Calculations on the recoil ejection of NH from the surface of β-Si3N4(0001) with 6.0 Cl and 6.0 NH per nm² (NH launched as a whole along the outward normal, its N having 2 bonds to surface Si and lying 1.88 Å below the outermost atom, 1.50 nm² surface cell, T = 0 K) with RPBE on r2SCAN geometries (remark: not checked against measurements) yield an energy required to fully detach neutral NH without re-optimisation of either fragment of 6.62 eV.
Calculations on the recoil ejection of MoO6S from the surface of monolayer of MoS2, then modified (added O: 5.7 per nm²) (kick along the outward normal to the group MoO6S as a whole, which has 1 Mo-O bond to the surface and whose Mo lies 2.66 Å below the highest atom, 1.40 nm² cell at 0 K) with RPBE on r2SCAN geometries (remark: not checked against measurements) yield an energy required to fully detach neutral MoO6S without re-optimisation of either fragment of 1.72 eV.
Calculations on the recoil ejection of Cl from the surface of H-passivated Si0.5Ge0.5(100)-2×1 (one H on every dimer atom) after an uptake of 1.6 HCl/nm² (1.22 nm² slab at 0 K, outermost Cl launched along the outward normal, 1 bond to substrate Si) with r2SCAN+rVV10 on r2SCAN geometries (remark: not checked against measurements) yield a rigid dissociation energy for loss of neutral Cl (no atoms relaxed) of 4.23 eV.
Calculations on the recoil ejection of SiF from the surface of (111) face of silicon with every top atom singly terminated by hydrogen and a subsequent HF loading of 0.9 nm⁻² (SiF group with 3 Si–Si bonds to the solid and its Si at 1.63 Å below the outermost atom, launched as a whole along the outward normal, 1.15 nm² surface cell, T = 0 K) with RPBE on r2SCAN geometries (remark: the same calculation in r2SCAN missed its lab check on differences between elements' cohesive energies) yield an energy required to fully detach neutral SiF without re-optimisation of either fragment of 5.67 eV.